Formula & Symmetry & Method & Result \\
\hline
triclinic C9H13N3O3 & No. 2 & r2SCAN+rVV10 & electron mass (along b) 2.1 m_e \\
hexagonal SrPt4Ga6 & No. 187 & r2SCAN & resistivity times mean free path along worst axis 21.2 ×10⁻¹⁶ Ω m² \\
orthorhombic La2NiCu5 & No. 63 & r2SCAN & formation energy -0.12 eV per atom \\
monoclinic La3Ir4Zn7 & No. 12 & r2SCAN & nearest neighbours (Ir–Zn) 2.46 Å; nearest neighbours (Zn–Zn) 2.65 Å; nearest neighbours (La–Ir) 2.88 Å \\